Simulation summary

Compound & Space group & System & Theory & Remark & Effective mass of electrons [m_e] \\
\hline
Li₂AgNaBa₄Te₄F₄ & I4̄2m, No. 121 & - & mBJ & - & 0.49 \\
Bi₃Mg₄Li₄As & P4̄3m, No. 215 & - & PBEsol+D3 & - & 0.07 \\
CuBiO2 & C2/m & - & vdW-DF2 & - & 0.42 \\
InPt₂Hf₂Sb & I4̄2d, No. 122 & - & N12 & doubtful & 0.73 \\
Bi3SbS6 & Cmc21 & - & r2SCAN meta-GGA & doubtful & 0.58 \\
Zn₃BeTe₂S₂ & Cmm2, No. 35 & - & HSE06 hybrid DFT & - & 0.23 \\
Bi2Se2Te & R3m & sheet, 1 layer & DFT-LDA & - & 0.09 \\
Ag₂BeSiTe₂Se₂ & C2, No. 5 & - & HLE17 & - & 0.20 \\
Sc₈Se₆TeS₅ & P2/m, No. 10 & - & r2SCAN+D3(BJ) & doubtful & 0.69 \\
MnS2O6F2 & P-3 & sheet, 1 layer & rVV10 & doubtful & 7.40 \\
TiGeTe4 & Cmc21 & - & r2SCAN+rVV10+SOC & doubtful: the gap is so narrow that the bands may be inverted & 0.43 \\
RbIn4I5 & I4/m & - & HISS & - & 0.39 \\
KCsS & Pnma, No. 62 & - & r2SCAN meta-GGA & - & 0.31 \\
Mo₂WS₅Te & Cm, No. 8 & - & r2SCAN meta-GGA & - & 0.64 \\
LiNaCO₃ & P6₃/mmc, No. 194 & - & mTASK & doubtful & 2.22 \\
PbZr₂Sr₃O₉ & P3̄m1, No. 164 & - & DFT (PBEsol) & - & 0.65 \\
ordered MgBr₀.₅I₁.₅ & Pm, No. 6 & - & DFT-LDA & - & 0.28 \\
HfSrBaSe₄ & Pm, No. 6 & - & r2SCAN meta-GGA & - & 0.64 \\
Pd₂MnO₆ & P3̄1m, No. 162 & - & r2SCAN meta-GGA & - & 0.74 \\
In₂SeS₄ & C2/m, No. 12 & - & DFT-LDA & - & 0.28 \\
CsSbF₄ & C2, No. 5 & - & mBEEF & - & 1.34 \\
Ga₂Cs₂As₂O & C2/m, No. 12 & - & WC & - & 0.28 \\
β-As₂Te₃ & R3̄m, No. 166 & ultrathin sheet, 1 layer & HISS+SOC & - & 0.10 \\
BeCdSn2As4 & I-4 & - & r2SCAN+rVV10 & - & 0.05 \\
AuAgN₂O₆ & P2, No. 3 & - & SCAN+rVV10 & doubtful: it relaxed to a cell whose proportions differ from the given one's by over 8% & 2.62 \\
Ag₂SiSTe₂ & Cmc2₁, No. 36 & - & r2SCAN+D3(BJ) & - & 0.18 \\
HfS₂ & R3̄m, No. 166 & ultrathin sheet, 3 layers & rVV10 & - & 0.44 \\
CrRb₃H₆ & Fm3̄m, No. 225 & - & r2SCAN+rVV10 & - & 0.61 \\
BiSb₃W₂O₁₂ & Cm, No. 8 & - & r2SCAN meta-GGA & - & 1.04 \\
CdK₂Rb₂P₂ & R3̄m, No. 166 & - & SG4 & - & 0.26 \\
Cd₄Ba₄P₄Br₃Cl & R3m, No. 160 & - & r2SCAN+D3(BJ) & - & 0.20 \\
RhNaS₂ & P3̄m1, No. 164 & - & rSCAN & - & 0.40 \\